First-principles data

r2SCAN+U predicts that Fe2Ba2CsF11 (I4/mmm, #139) has an electron occupation of the 2p subshell per fluorine atom of 5.7 and an occupied F 2p band center relative to the valence band maximum of -2.13 eV.
DFT (r2SCAN) predicts that AlW2Si3 (P4mm, #99) has an electron occupation of the 5d subshell per tungsten atom of 5.4, an occupied W 5d band center relative to the Fermi level of -2.64 eV, an electron occupation of the 3p subshell per aluminum atom of 2.1, an occupied Al 3p band center relative to the Fermi level of -4.31 eV, an electron occupation of the 3p subshell per silicon atom of 2.7 and an occupied Si 3p band center relative to the Fermi level of -4.29 eV.
r2SCAN+rVV10 gives C17H16ClCuN3O2 (P21, #4) an electron occupation of the 2p subshell per carbon atom of 2.7, an occupied C 2p band center relative to the valence band maximum of -5.35 eV, an electron occupation of the 2p subshell per oxygen atom of 4.7, an occupied O 2p band center relative to the valence band maximum of -4.23 eV, an electron occupation of the 3p subshell per chlorine atom of 5.7 and an occupied Cl 3p band center relative to the valence band maximum of -1.80 eV.
DFT (r2SCAN) gives Ga2Eu (Imma, #74) an electron occupation of the 5d subshell per europium atom of 1.7, an occupied Eu 5d band center relative to the Fermi level of -3.12 eV, an electron occupation of the 4f subshell per europium atom of 6.8, an occupied Eu 4f band center relative to the Fermi level of -0.48 eV, an electron occupation of the 4s subshell per gallium atom of 1.0 and an occupied Ga 4s band center relative to the Fermi level of -6.71 eV.
DFT (r2SCAN) gives Mo6Nb2Ti (P-1, #2) an electron occupation of the 3d subshell per titanium atom of 2.8, an occupied Ti 3d band center relative to the Fermi level of -1.59 eV, an electron occupation of the 4d subshell per niobium atom of 4.2, an occupied Nb 4d band center relative to the Fermi level of -2.21 eV, an electron occupation of the 4d subshell per molybdenum atom of 5.2 and an occupied Mo 4d band center relative to the Fermi level of -2.37 eV.
DFT (r2SCAN) predicts that Nb4Li3O12 (P1, #1) has an electron occupation of the 4d subshell per niobium atom of 2.5, an occupied Nb 4d band center relative to the valence band maximum of -3.36 eV, an electron occupation of the 2p subshell per oxygen atom of 4.9 and an occupied O 2p band center relative to the valence band maximum of -1.99 eV.
DFT (r2SCAN) gives GaNiLa2 (P21/m, #11) an electron occupation of the 4s subshell per gallium atom of 1.2, an occupied Ga 4s band center relative to the Fermi level of -6.27 eV, an electron occupation of the 4p subshell per gallium atom of 2.2 and an occupied Ga 4p band center relative to the Fermi level of -1.72 eV.
DFT (r2SCAN) predicts that Ni9V2Ge (P4/mmm, #123) has an electron occupation of the 3d subshell per vanadium atom of 3.9, an occupied V 3d band center relative to the Fermi level of -2.93 eV, an electron occupation of the 3d subshell per nickel atom of 8.8, an occupied Ni 3d band center relative to the Fermi level of -2.45 eV, an electron occupation of the 4s subshell per germanium atom of 1.5 and an occupied Ge 4s band center relative to the Fermi level of -10.09 eV.
DFT (r2SCAN) predicts that KTl3C4O12 (R32, #155) has an electron occupation of the 3p subshell per potassium atom of 6.0, an occupied K 3p band center relative to the Fermi level of -12.47 eV, an electron occupation of the 6s subshell per thallium atom of 1.2, an occupied Tl 6s band center relative to the Fermi level of -4.70 eV, an electron occupation of the 6p subshell per thallium atom of 0.7 and an occupied Tl 6p band center relative to the Fermi level of -6.00 eV.
DFT (r2SCAN) gives Sr3SiP4 (Pnma, #62) an electron occupation of the 3p subshell per silicon atom of 2.5, an electron occupation of the 3p subshell per phosphorus atom of 4.3 and an occupied P 3p band center relative to the valence band maximum of -2.05 eV.
DFT (r2SCAN) predicts that Fe4MnV (P2/c, #13) has an electron occupation of the 3d subshell per vanadium atom of 3.9, an occupied V 3d band center relative to the Fermi level of -2.31 eV, an electron occupation of the 3d subshell per manganese atom of 5.8, an occupied Mn 3d band center relative to the Fermi level of -2.06 eV, an electron occupation of the 3d subshell per iron atom of 6.8 and an occupied Fe 3d band center relative to the Fermi level of -2.36 eV.
DFT (r2SCAN) gives Ga2Ba3Si4 (C2/m, #12) an electron occupation of the 5p subshell per barium atom of 6.0, an occupied Ba 5p band center relative to the Fermi level of -13.79 eV, an electron occupation of the 4s subshell per gallium atom of 1.1, an occupied Ga 4s band center relative to the Fermi level of -7.48 eV, an electron occupation of the 4p subshell per gallium atom of 2.7 and an occupied Ga 4p band center relative to the Fermi level of -3.30 eV.